DFT results

| formula | symmetry | case | method | remark | result |
|---|---|---|---|---|---|
| BaNb2O6 | Pmma | - | r2SCAN | - | median optical excitation energy 6.734 eV |
| CdMnMg2SeTe3 | Pm, #6 | at the lattice parameters of Mg2CdHgSeTe3 | HSE06 | - | directionally averaged hole effective mass (harmonic mean) 0.422 m_e; max. atomic spin moment m_s 4.525 μ_B |
| Ca3SeTe2 | P-3m1, #164 | - | PBEsol | - | c13 29.94 GPa; c33 71.92 GPa; c44 35.58 GPa; Poisson's ratio ν_H in the Hill approximation 0.237; longitudinal wave velocity of the polycrystalline aggregate 4.335 km s⁻¹; polycrystalline transverse sound velocity 2.545 km s⁻¹ |
| H2ZnF4 | C2/m | - | r2SCAN+D3(BJ) | - | ΔE_f -1.98 eV/atom |
| Pt3Fe5 | I4/mmm, #139 | - | PBEsol | - | wavenumber of the lowest-lying optical phonon at the Brillouin zone centre (negative if imaginary) 81.44 cm-1 |
| MnRhZr4 | I422, #97 | - | PBEsol | - | density of states within about 0.2 eV of the Fermi energy 1.128 states/eV per atom |
| MoBaAsO6 | P-31c, #163 | - | PBEsol | - | calculated band gap 0.00 eV |
| BiIn6Ag | P4/mmm, #123 | - | BLYP | doubtful: it includes the strain energy of another functional's geometry | ΔE_f 0.11 eV/atom |